Calculated properties

Compound, Space group, System, Theory, Remark, Result
Mo1 N2 V1, "P-3m1, no. 164", P-3m1 order with 12% unlike pairs, DFT-PBEsol, -, density of states within about 0.4 eV of the Fermi level 0.387 states/eV per atom; energy relative to the P3m1 order with 12% unlike pairs 1.694 meV/atom
Al1 C2 Hf3, "P6_3/mmc, no. 194", on the lattice of Ta3AlC2, DFT-PBEsol, -, density of states within about 0.4 eV of the Fermi level 0.283 states/eV per atom
Mo3 Re1 S8, "P-6m2, no. 187", +3% biaxial strain in the (0001) plane, DFT-r2SCAN, doubtful, density of states within about 0.4 eV of the Fermi level 0.207 states/eV per atom; spin polarisation near the Fermi level 37.14 %
C1 Ge1 Si1 Sn1, "P3m1, no. 156", -, DFT-PBEsol, -, density of states within about 0.4 eV of the Fermi level 0.299 states/eV per atom
Al6 Ba1 Hf1 Ni4, "P6/mmm, no. 191", -2.4% biaxial strain in the (0001) plane, DFT-PBE, -, density of states within about 0.4 eV of the Fermi level 0.549 states/eV per atom
Nb3 Se7 Te1 W1, "P3m1, no. 156", "+1.5% biaxial strain in the (0001) plane, other dimensions held", GFN1-xTB (tight binding), -, "density of states within about 0.4 eV of the Fermi level 0.842 states/eV per atom; energy relative to the unstrained cell 3.288 meV/atom; mean in-plane stress, positive in tension 1.718 GPa"
N2 Ta1 V1, "P-6, no. 174", -, LAK, doubtful, density of states within about 0.4 eV of the Fermi level 0.214 states/eV per atom
Mo1 Se4 Sn1, "Imma, no. 74", -, MS2, -, density of states within about 0.4 eV of the Fermi level 0.514 states/eV per atom
Fe1 N8 Ni4 Y1, "F-43m, no. 216", -, PBE+rVV10L, -, density of states within about 0.4 eV of the Fermi level 0.421 states/eV per atom
Ga4 Hg4 S1 Se7, "P3m1, no. 156", -, PBE+D3(BJ), -, density of states within about 0.4 eV of the Fermi level 0.457 states/eV per atom
As1 Br1 V1, "Cmmm, no. 65", -, DFT-PBE, -, density of states within about 0.4 eV of the Fermi level 0.601 states/eV per atom; largest spin moment on one atom 1.683 μB
Hf1 Nb2 O8 Ti1, "Cmm2, no. 35", -, DFT-PBEsol, doubtful, density of states within about 0.4 eV of the Fermi level 0.474 states/eV per atom; spin polarisation near the Fermi level 37.94 %